Simulation summary

1. monoclinic Al4SiO8 (C2/m): Boltzmann equation in the hybrid HSE06 ratio of coherences' conductivity κC to total lattice thermal conductivity at 300 K (Boltzmann equation, HSE06) 1.94 %, lattice thermal conductivity anisotropy ratio κ_max/κ_min at 300 K (BTE, HSE06) 2.48, smallest principal value of the HSE06 BTE lattice thermal conductivity tensor at 300 K 17.24 W/(m K), average phonon linewidth-to-frequency ratio at 300 K from the Boltzmann transport equation with HSE06 1.00 %, Tr(κph)/3 at 300 K at the HSE06 level 28.22 W/(m K)